PdCoPt3Ni3 (P-4m2), Cu-on-Pt substitution (CuPt) (next to 4 Ni, 4 Pd and 4 Pt), 8.33% Cu; PW91; N(E) within ~0.4 eV of E_F 1.238 states/eV per atom; spin polarization ratio near the Fermi energy -49.76 %; total spin magnetic moment of the cell 20.93 μ_B; maximum local spin moment 1.913 μ_B
GaAl5As6 (C2/m), neutral As self-interstitial (As_i), 36-atom cell; r²SCAN; N(E) within ~0.4 eV of E_F 0.176 states/eV per atom
WReO6 (Pmma), As substituting for O (site 1 of 5), 4.17% As; revPBE; N(E) within ~0.4 eV of E_F 0.212 states/eV per atom
Ga2PSb (P3m1), Pb-on-Ga substitution (PbGa) (next to 3 P and 1 Sb), 1 in 18; BLYP; N(E) within ~0.4 eV of E_F 0.126 states/eV per atom
bcc Ta; LDA; N(E) within ~0.4 eV of E_F 1.228 states/eV per atom
NiSbSe4 (P2/m); PBEsol; N(E) within ~0.4 eV of E_F 0.478 states/eV per atom
Ni4As3Se5 (R3), neutral As-on-Ni antisite (AsNi) (next to 3 As and 3 Se), 24-atom cell; WC; N(E) within ~0.4 eV of E_F 0.500 states/eV per atom
R8 Ge, Ga at a substitutional site (GaGe) (site 2 of 2), 1 in 32; GFN1-xTB (tight binding); N(E) within ~0.4 eV of E_F 0.167 states/eV per atom